Simulation summary

Calculations on Fe2NiSn (space group P4/mmm) with MACE-MPA-0 (machine-learned potential) yield a C44 of 85.14 GPa and a VRH Poisson's ratio of 0.364.
Calculations on Lu₄InGaN₂ (space group P6̄m2) (at the lattice parameters of Y₄InGaN₂) with PET-OMat-S (machine-learned potential) yield a C44 of 46.91 GPa, a VRH Poisson's ratio of 0.181, a longitudinal wave velocity of the polycrystalline aggregate of 3.710 km s⁻¹, a polycrystalline transverse sound velocity of 2.314 km s⁻¹ and a Debye temperature from elastic constants of 277.1 K.
With rigid-ion Morse (force field), we obtain for Ca₂MgO₃ (space group P3̄m1) a C44 of 86.54 GPa, a VRH Poisson's ratio of 0.290, a longitudinal wave velocity of the polycrystalline aggregate of 7.899 km s⁻¹, a polycrystalline transverse sound velocity of 4.294 km s⁻¹ and a Debye temperature from elastic constants of 618.9 K.
Calculations on Hf₄AuZnC₂ (space group P6̄m2) with MACE-MPA-0 (machine-learned potential) yield a C44 of 54.13 GPa, a VRH Poisson's ratio of 0.272, a longitudinal wave velocity of the polycrystalline aggregate of 3.945 km s⁻¹, a polycrystalline transverse sound velocity of 2.208 km s⁻¹ and a Debye temperature from elastic constants of 287.9 K.
Calculations on CaLiGa₃ (space group I4̄m2) (at the lattice parameters of CaZnGa₃) with PET-MAD-S 1.6 (machine-learned potential) yield a C44 of 40.64 GPa, a VRH Poisson's ratio of 0.213, a longitudinal wave velocity of the polycrystalline aggregate of 4.789 km s⁻¹, a polycrystalline transverse sound velocity of 2.892 km s⁻¹ and a Debye temperature from elastic constants of 355.9 K.
With PET-OMat-S (machine-learned potential), we obtain for Li₈Cu (space group I4/mmm) a C44 of 11.72 GPa, a VRH Poisson's ratio of 0.313, a longitudinal wave velocity of the polycrystalline aggregate of 4.677 km s⁻¹, a polycrystalline transverse sound velocity of 2.439 km s⁻¹ and a Debye temperature from elastic constants of 313.0 K.
With PET-OMAD-S (machine-learned potential), we obtain for Mo₂ZnC (space group R3̄m) a C44 of 63.67 GPa, a VRH Poisson's ratio of 0.316, a longitudinal wave velocity of the polycrystalline aggregate of 5.588 km s⁻¹, a polycrystalline transverse sound velocity of 2.900 km s⁻¹ and a Debye temperature from elastic constants of 410.6 K.
With PET-OMat-S (machine-learned potential), we obtain for Sc3CoZn2 (space group P4/mmm) a C44 of 47.92 GPa, a VRH Poisson's ratio of 0.304, a longitudinal wave velocity of the polycrystalline aggregate of 5.086 km s⁻¹, a polycrystalline transverse sound velocity of 2.701 km s⁻¹ and a Debye temperature from elastic constants of 345.5 K.